Q: What does HSE give for the point defect Sr_In in cubic ordered In0.25Al0.75As (space group No. 215) (chemically ordered alloy) (remark: not checked against measurements)?
A: The zero phonon line (electron capture at charge 0) is 1.66 eV, the relaxation energy (electron capture at charge 0) is 0.22 eV, the mean phonon energy (electron capture at charge 0) is 27 meV, the classical barrier to nonradiative capture (electron capture at charge 0) is 2.43 eV, the emission peak if radiative (electron capture at charge 0) is 1.45 eV and the emission width at 300 K (electron capture at charge 0) is 0.26 eV.

Q: What does harmonic transition-state theory on r2SCAN+rVV10//rev-vdW-DF2 give for the reaction Ir(C2H4)2(Cp)* → Ir(C2H4)(Cp)* + C2H4* on Ir(100) (remark: the same calculation in rev-vdW-DF2 missed its lab check on barriers; an adsorbate's ring lies on the surface, and has nearly left its metal)?
A: The log10 of the backward rate constant in s⁻¹ (300 °C, per site at unit coverages) is -32.3.

Q: What does HSE06 ΔSCF on r2SCAN geometries give for the point defect Ir_i in GaN (charge +3, atom: Ir with 6 N at 2.17 to 2.22 Å and 6 Ga at 2.33 to 2.78 Å, part of the defect) (remark: such values missed their lab check, which had only other elements; the frozen core may make Ir's shifts too large)?
A: The core-level Ir 4f binding-energy shift (relative to interstitial Ir at charge +1) is 2.53 eV.

Task: estimate the HSE06 ΔSCF on r2SCAN+rVV10 geometries result for a surface O atom (bonded to 2 Hf, and to Mo of the adsorbate; 0.1 Å below the adsorbate-free surface's top heavy atom) beside intact adsorbed MoF6 on hydroxylated monoclinic HfO2(001), with 7.6 bridging OH per nm² (coverage 0.95 per nm²) (remark: its lab check passed, but had no case like this; at best metastable, as a reacted form is lower).
Answer: core-level O 1s binding energy (from the vacuum level of the adsorbate-free surface, calibrated to one measured line) 536.43 eV and core-level O 1s binding-energy shift (relative to the substrate's own line) 1.12 eV

Task: estimate the DD-RSH-CAM result for the point defect Pt_Al in alpha-AlF3 (space group No. 167) (remark: this charge state isn't settled).
Answer: distance from the Pt atom to its nearest neighbour, F (charge +3) 1.81 Å, displacement of the Pt atom from the lattice site (charge +3) 0.00 Å, distance from the Pt atom to its nearest neighbour, F (charge +2) 1.81 Å, displacement of the Pt atom from the lattice site (charge +2) 0.01 Å, distance from the Pt atom to its nearest neighbour, F (charge +1) 1.87 Å and displacement of the Pt atom from the lattice site (charge +1) 0.01 Å

Q: What does r2SCAN+rVV10//rev-vdW-DF2 give for SiH2I adsorbed on Si-terminated Mo3Si(110) precovered with 3.7 N(CH3)2 per nm² (1.35 nm² cell) (remark: the same calculation in rev-vdW-DF2 missed its lab check on clean surfaces; an adsorbed state may be short-lived; the search may have missed a lower arrangement of the layer)?
A: The change in adsorption energy from the clean surface (positive if weaker) is 0.04 eV.

Q: What does HSE06 on r2SCAN geometries give for an O atom (bonded to 4 In; 2.63 Å from the defect) at an O vacancy holding two H (charge 0; as two H on metals; the missing O was bonded to 3 In; nearest metals In at 1.8 Å, In at 2.2 Å, In at 2.3 Å, In at 3.1 Å and In at 3.3 Å) in amorphous In-Zn-O with In:Zn = 5:1 (remark: such values missed their lab check; a learned potential made the glass; includes a lasting rearrangement of the glass)?
A: The quadrupole coupling C_Q of ¹⁷O is 2.09 MHz.

Task: estimate the PBEsol ΔSCF on r2SCAN+rVV10 geometries result for a Cl atom (bonded to Al; accepting 2 H bonds from N) of intact adsorbed AlMe2Cl on AlN(10-10) slab with each top Al terminated by a single NH2 and each top N by a single H (at a coverage of 1.08/nm²) (remark: not checked against measurements).
Answer: core-level Cl 2p3/2 binding-energy shift (relative to Cl bonded to Al in gaseous AlMe2Cl) -2.40 eV

Q: What does PBEsol ΔSCF on r2SCAN+rVV10 geometries give for a C atom (bonded to 3 C and N; C-C 1.52 to 1.53 Å, C-N 1.55 Å) of intact adsorbed SiH2(NHtBu)2 on clean Si(100)-p(2×2) with buckled dimers (at a coverage of 0.42/nm²) (remark: its lab check passed, but had no case like this; at best metastable, as a reacted form is lower)?
A: The core-level C 1s binding energy (from the vacuum level of the adsorbate-free surface, calibrated to one measured line) is 291.60 eV.

Task: estimate the harmonic transition-state theory on RPBE//rev-vdW-DF2 result for the step in which adsorbed MoCl4 and adsorbed SiI3 react to give adsorbed MoCl3 and adsorbed SiClI3 on Si-terminated Mo5Si3(110) (remark: a bond is so stretched that an adsorbate may be little more than its pieces; close to its periodic image, so may depend on the cell's size; the barrier may be far too high, as the path may not begin at the reactant's lowest pose; the path may not begin at the reactant's pose; only an estimate, as no saddle converged; further bonds break past the saddle).
Answer: log10 of the forward rate constant in s⁻¹ (200 °C, per site at unit coverages) -4.8, log10 of the forward rate constant in s⁻¹ (300 °C, per site at unit coverages) -1.5 and log10 of the forward rate constant in s⁻¹ (400 °C, per site at unit coverages) 0.8

Task: estimate the r2SCAN-D4//ωB97X-D3(BJ) result for the gas-phase reaction between AlF3 and GeH2 yielding the insertion product Al(GeH2F)F2 (remark: a species has a lower isomer).
Answer: reaction enthalpy at 298 K -78.9 kJ/mol

Task: estimate the HISS result for the point defect C_O in ordered Hf0.5Zr0.5O2 (space group No. 7) (O site, CN = 2 Hf + 2 Zr, ⟨d⟩ = 2.19 Å, M = 0 μB (q = +2) and 1 μB (q = +1), metastable geometry for q = +1) (remark: it has rearranged away from the named sites; one charge is never the lowest (negative U); this method missed its lab check).
Answer: transition level above valence band (+2/+1) 5.07 eV and transition level below conduction band (+2/+1) 1.42 eV

Q: What does r2SCAN on HSE06 geometries give for the point defect Be_C in diamond (C) (q = 0, S = 1, approx. Cs point group) (remark: such values missed their lab check; not corrected for spin contamination; D's sign means little)?
A: The zero-field splitting D (spin-spin part only) is 1794 MHz and the size of the zero-field splitting E (spin-spin part only) is 527 MHz.

Task: estimate the r2SCAN+rVV10//rev-vdW-DF2 result for the reaction HCl* → Cl* + H* on Si-terminated PtSi(011) (axes b < a < c) precovered with 6.3 Cl per nm² (lateral cell area: 1.58 nm²) (remark: the same calculation in rev-vdW-DF2 missed its lab check on clean surfaces' barriers; the layer rearranges into a higher form than its reference, and a lower one may exist; the surface itself rearranges).
Answer: reverse activation barrier from the separately adsorbed products 0.78 eV

Q: What does r2SCAN ΔSCF on r2SCAN+rVV10 geometries give for a Br atom (bonded to Si and Co of the surface; one of 2 alike) of reacted SiBr4 (split into Br2Si (on Co and Si) and 2 × Br (on Co and Si)) on (111)-oriented CoSi2 with a bare surface ending in the atomic planes Si, Co, Si (at a coverage of 0.91/nm²) (remark: its lab check passed, but had no case like this; other products may be lower)?
A: The core-level Br 3d5/2 binding energy (from the Fermi level, calibrated to one measured line) is 68.91 eV.

Q: What does RPBE give for C diffusion along the coincidence interface of Cu(111) with Ti(0001) (matched at 4:3 surface cells, rotated by 30°, Ti strained by -0.6% and -0.6%) (remark: the same calculation in r2SCAN missed its lab check; an idealized interface; the defect probably lies lower away from the interface)?
A: The activation energy including any defect formation (along [-101]) is 0.33 eV, the activation energy including any defect formation (along [1-21]) is 0.33 eV, the activation energy in the easiest direction minus the bulk's is -0.73 eV and the activation energy in the easiest direction minus the bulk's, plus the segregation energy is -2.88 eV.

Task: estimate the harmonic transition-state theory on r2SCAN+rVV10//rev-vdW-DF2 result for H2O* → OH* + H* on Rh(211) already carrying 7.5 × 10¹⁴ O adatoms/cm² (lateral cell area: 1.07 nm²) (remark: the same calculation in rev-vdW-DF2 missed its lab check on clean surfaces' barriers; the slab's lower magnetic state isn't used).
Answer: log10 of the forward rate constant in s⁻¹ (200 °C) 1.8, log10 of the forward rate constant in s⁻¹ (300 °C) 3.6, log10 of the forward rate constant in s⁻¹ (400 °C) 4.9, log10 of the backward rate constant in s⁻¹ (300 °C, per site at unit coverages) 4.0 and log10 of the reaction probability per collision from the gas (300 °C, if the layer doesn't block it) -6.3

Q: What does TASK give for near-interface V_Ge in a SiO2/Si0.75Ge0.25(110) stack (Si0.75Ge0.25 strained to the Si lattice) (2.8 Å deep in Si0.75Ge0.25, measured from interface 1, 4-fold coordinated by Si) (remark: one site in one model; one charge is only metastable; a nearby site is lower; a lower state of another sort isn't counted; includes a wider rearrangement of the stack; not converged with the cell's size; the same calculation in HSE06 missed its lab check)?
A: The transition level above valence band of Si0.75Ge0.25 (+1/0) is -0.79 eV.

Q: What does r2SCAN-D4/SMD//B3LYP-D4 give for the aqueous cleavage of the Si-B bond of SiF3-BH3⁻ (a cluster model of boron-doped silicon) by water (associative mechanism, in pure water, 3 extra water molecules treated explicitly) (remark: this method missed its lab check)?
A: The Gibbs energy of the product complex relative to the separated reactants (25 °C) is -46.2 kJ/mol.

Task: estimate the LAK result for La-for-Ta substitution in the TaN(001)/a-SiO2/TaN(001) stack (excess O: 4.0 nm⁻²) (outermost electrode layer at interface 1, site coordinated by 5 N + 1 O, 8.0×10¹³ cm⁻²) (remark: one site in one model; includes another atom's leaving its site).
Answer: Bader charge of the La atom 2.01 e

Q: What does r2SCAN + T-matrix and Boltzmann transport give for the point defect Mn_Ge in Ge (uncharged, 3 unpaired e⁻) (remark: this method missed its lab check; leaves out scattering by the defect's spin or reorientation)?
A: The threshold defect concentration (lowering the lattice thermal conductivity at 300 K by 10%) is 4.6e+18 cm⁻³ and the threshold defect concentration (lowering the lattice thermal conductivity at 300 K by 50%) is 9.3e+19 cm⁻³.

Q: What does DD-PBE0 on HSE06 geometries give for the point defect Co_Zr in m-ZrO2 (charge -1, spin 2, about C1 symmetry, nucleus: Zr with 7 O at 2.05 to 2.29 Å, 3.82 Å from the atom with the most spin) (remark: hardly checked against measurements for such a metal; the isotropic part is numerically unsure by about 3 MHz; the isotropic part lacks core polarization)?
A: The isotropic ⁹¹Zr hyperfine coupling a is -5.43 MHz.

Q: What does r²SCAN give for Sb on C's site in TaC (space group Fm-3m)?
A: The Bader charge of Sb is -0.85 e, the magnetic moment of Sb is 0 μB, the relaxation volume is 21.0 Å³, the shortest Sb-Ta distance is 2.53 Å and the shortest Sb-C distance is 3.17 Å.

Task: estimate the r2SCAN+rVV10 result for the point defect C_Al in tetragonal ordered Ga0.5Al0.5Sb (space group No. 115) (chemically ordered alloy).
Answer: unpaired electrons (charge +1) 0.0, unpaired electrons (charge 0) 1, unpaired electrons (charge -1) 0.0 and local moment on the C atom (charge 0, in its PAW sphere) 0.12 μB

Task: estimate the rev-vdW-DF2 result for the band of the O-H stretch of hydrogen-bonded OH bonded to Ga and In (one mode per cell) at the reacting site before the step O-GaMe2* + H2O → O-GaMe(OH)* + CH4 (earlier: GaMe3 binds at O-H and loses Me as CH4) on OH-terminated amorphous InGaZnO4 (6.9 OH nm⁻²) (A_cell = 1.2 nm²) (remark: one small patch, and a learned potential made the glass).
Answer: mean length of the stretching bonds 0.994 Å

Task: estimate the r2SCAN on r2SCAN+rVV10 geometries result for a C atom (in C5MoO5; bonded to O and Mo) of reacted Mo(CO)6 (split into C5MoO5 (on Pd) and CO (on Pd)) on bare Pd(111) slab (at a coverage of 0.95/nm²) (remark: other products may be lower; a charge-transfer final state, so the main line may lie higher).
Answer: Bader charge of C (with the core hole, counting its charge) 0.31 e and adsorbate's gain of Bader electrons with the core hole (which overstates the charge transfer) 0.94

Q: What does HSE06 ΔSCF on r2SCAN+rVV10 geometries give for a Hf atom (bonded to 4 Cl, and to 2 O of the surface) of intact adsorbed HfCl4 on amorphous SiO2 with 2.1 OSiMe3 and 2.1 OH per nm² (coverage 0.69 per nm²) (remark: its lab check passed, but had no case like this; one small patch, and a learned potential made the glass; the surface is metastable, as it has a lower form; its calibration, in a metal, may not carry over; less sure for a transition metal in a compound)?
A: The core-level Hf 4f7/2 binding energy (from the vacuum level of the adsorbate-free surface, calibrated to one measured line) is 22.17 eV.

Q: What does r2SCAN+rVV10 give for In_4 adsorbed on the (2×1) O/W(110) surface with 0.50 ML O in triply coordinated sites (lowest-energy 3D or upright configuration) (remark: the heaped form may be barely stable, or a saddle)?
A: The shortest In-In distance within the cluster is 3.12 Å, the shortest distance to a surface O atom is 2.42 Å, the net Bader charge on the cluster is 1.25 e, the net Hirshfeld spin moment on the cluster is 0.0 μB and the adhesion energy against the free cluster frozen in this shape (positive if bound) is 6.13 eV.

Q: What does GGA-PBEsol give for the band of the antisymmetric La-O stretch of O bonded to Hf and three La (one mode per cell) at the reacting site after the step O-HfCl3* + H2O → O-HfCl2(OH)* + HCl (earlier: HfCl4 binds at O-H and loses Cl as HCl) on hydroxylated h-La2O3(0001) (10.0 OH nm⁻²) (A_cell = 1.2 nm²) (remark: not checked against measurements; one of several forms of this termination; the product may have lower forms; less sure, as it couples to atoms that were held; rough, from few k-points)?
A: The infrared intensity (per cell, summed over both in-plane directions) is 130 km/mol.

Q: What does rev-vdW-DF2 give for Cl on S's site beside Cl on S's site in the same plane in free-standing monolayer 2H-MoS2 (remark: such values missed their lab check)?
A: The transition level above valence band (+2/+1) is 0.09 eV, the transition level below conduction band (+2/+1) is 1.64 eV, the transition level relative to the vacuum level (+2/+1) is -6.07 eV, the transition level above valence band (+1/0) is 1.07 eV, the transition level below conduction band (+1/0) is 0.66 eV and the transition level relative to the vacuum level (+1/0) is -5.09 eV.

Task: estimate the r²SCAN result for vacancy-assisted gallium migration in tetragonal Ti2CN (space group No. 141) (ordered compound, not a random alloy, X_Ti–V_Ti pair (X = migrating atom)) (remark: this method missed its lab check; diffusion in real samples may be far faster).
Answer: activation energy of diffusion with equilibrium vacancies (against bulk Ti) 9.67 eV

Q: What does r²SCAN give for Al on Si's site next to B on C's site in 4H-SiC (space group P63mc) (4H polytype, charge +4, C3v symmetry, local vibrational mode: the 2nd highest of 2, mostly of atoms other than the defect's B, in a phonon gap)?
A: The share of the mode's kinetic energy (on a C 1.76 Å from the defect's B) is 0.19, the share of the mode's kinetic energy (on a C 1.77 Å from the defect's B) is 0.17, the share of the mode's kinetic energy (on a C 1.78 Å from the defect's B) is 0.15, the share of the mode's kinetic energy (on a nearby C, the highest in share of 3 such) is 0.08, the share of the mode's kinetic energy (on a nearby C, the 2nd highest in share of 3 such) is 0.04 and the share of the mode's kinetic energy (on a nearby C, the 3rd highest in share of 3 such) is 0.04.